compound & system & theory & remark & result \\
\hline
the Os2Al3-type Ru2Al3(110) / 3.2 O atoms per nm² / Os2Al3-type Ru2Al3(110) junction & listed from the bottom up, close-packed rows parallel & DFT (PBEsol) & the same calculation in r2SCAN missed its lab check; an idealized interface & work of separation at the weakest cut 3.50 J/m^2 \\
the hcp Ru(0001) / 12.3 N atoms per nm² / hcp Ru(0001) junction & listed from the bottom up, close-packed rows parallel & RPBE & the same calculation in r2SCAN missed its lab check; an idealized interface & work of separation at the weakest cut 1.54 J/m^2 \\
Σ25 (430)[001] symmetric tilt grain boundary in CsCl-type RhAl & - & RPBE & not checked against measurements; may depend on the cell's size & ideal work of separation 2.31 J/m^2 \\
the Σ9 (110) twist grain boundary in fcc Cu & - & DFT (PBEsol) & not checked against measurements; the cut leaves faces that lie above the crystal's plain ones & ideal work of separation 2.99 J/m^2 \\
CsCl-type RuAl(110) / O (3.2 atoms/nm²) / CsCl-type RuAl(110) stack & listed from the bottom up, close-packed rows parallel & r2SCAN meta-GGA & this method missed its lab check; an idealized interface; it has moments that may be an artifact & work of separation at the weakest cut 3.74 J/m^2 \\
fcc Rh Σ17 [001](410) symmetric tilt GB & - & DFT (PBEsol) & not checked against measurements & ideal work of separation 4.20 J/m^2 \\
pair of B20-CoSi(001) leads joined through 7.8 × 10¹⁴ atoms cm⁻² of nitrogen & listed from the bottom up, close-packed rows parallel & DFT (PBEsol) & the same calculation in r2SCAN missed its lab check; an idealized interface; the parted faces rebuild; a lower structure may exist & work of separation at the weakest cut 2.60 J/m^2 \\
Σ9 (111)/(-1-15)[1-10] asymmetric tilt grain boundary in CsCl-type IrAl & - & r2SCAN meta-GGA & not checked against measurements & ideal work of separation 3.44 J/m^2 \\